[HSE06 ΔSCF on r2SCAN+rVV10 geometries] bare Si(100), with buckled dimers (p(2×2)), surface Si atom (bonded to 3 Si, and to Cl of the adsorbate; 0.6 Å below the adsorbate-free surface's top heavy atom; one of 2 alike) beside intact adsorbed HfCl4, coverage 0.85 per nm² (remark: its lab check passed, but had no case like this; at best metastable, as a reacted form is lower): Si 2p3/2 core-level binding energy (CLBE, from the surface's pre-adsorption vacuum level, aligned to one measured peak) = 105.13 eV, EB(Si 2p3/2) − EB(substrate Si 2p3/2) = 0.84 eV
[r2SCAN ΔSCF on r2SCAN+rVV10 geometries] bare Ir(111), Si atom (in Cl2Si; bonded to 2 Cl, and to 3 Ir of the surface) of reacted SiHCl3 (split into Cl2Si (on Ir), H (on Ir) and Cl (on Ir)), coverage 0.98 per nm² (remark: its lab check passed, but had no case like this; other products may be lower): silicon 2p3/2 electron binding energy below the Fermi level after calibration against a single experimental peak = 100.78 eV
[PBEsol ΔSCF on r2SCAN+rVV10 geometries] am-SiO2 with a surface F concentration of 4.1 at./nm², surface Si atom (bonded to F and 2 O, and to O of the adsorbate; 1.2 Å below the adsorbate-free surface's top heavy atom) beside reacted butanal (inserted into a surface Si-O bond), coverage 0.69 per nm² (remark: its lab check passed, but had no case like this; one small patch, and a learned potential made the glass; the surface is metastable, as it has a lower form; other products may be lower): Si 2p3/2 core-level binding energy (CLBE, from the surface's pre-adsorption vacuum level, aligned to one measured peak) = 109.16 eV, EB(Si 2p3/2) − EB(substrate Si 2p3/2) = -0.09 eV
[r2SCAN ΔSCF on r2SCAN+rVV10 geometries] Si0.5Ge0.5(100)-(2×1), with one H on each dimer atom, surface Si atom (bonded to H, Si and Ge, and to N of the adsorbate; level with the adsorbate-free surface's top heavy atom) beside reacted Sn(NMe2)4 (split into C6H18N3Sn (on Ge) and C2H6N (on Si)), coverage 0.82 per nm² (remark: its lab check passed, but had no case like this; one random arrangement of the alloy; other products may be lower): Si 2p3/2 core-level binding energy (CLBE, from the surface's pre-adsorption vacuum level, aligned to one measured peak) = 104.48 eV, EB(Si 2p3/2) − EB(substrate Si 2p3/2) = 0.53 eV, initial-state contribution to the substrate-referenced silicon 2p3/2 binding-energy shift = 0.00 eV, core-hole screening contribution to the Si 2p3/2 BE shift relative to the substrate signal = 0.53 eV